Calculated properties

Within DFT (PBEsol), As substituting for Si at the Σ13 (510)[001] symmetric tilt grain boundary in diamond-cubic Si (charge +1, one solute atom per 1.51 nm²) (remark: not checked against measurements; no finite-size charge correction) is found to have a segregation energy from a substitutional site in bulk Si (negative if bound) (most stable site) of -0.17 eV.